Computed values

BaHfO6SrTi (space group I-4) by SevenNet-0 (machine-learned potential) (remark: doubtful: the cell and its end members may not have kept one structure) -> ΔE_mix vs. I-42m BaSrHf2O6 and I-42m BaSrTi2O6 5.717 meV per atom